| Formula | Symmetry | Method | max. atomic moment [μ_B] | Magnetisation μ_0M [T] | Absolute spin polarisation at the Fermi level [%] | Ferromagnetic stabilization energy relative to the lowest competing magnetic order [meV per magnetic atom] |
|---|---|---|---|---|---|---|
| HfFe5 | P6/mmm | r²SCAN | 2.63 | 1.62 | 28 | 112 |
| TiVO4 | I41md | GGA-PBE | 0.75 | 0.19 | 100 | 42 |
| GdPd2PtB | P4mm | r²SCAN | 7.01 | 0.00 | 0.0 | -4 |
| LiMn2N2 | P63/mmc | r²SCAN | 2.94 | 0.00 | 0.0 | -420.5 |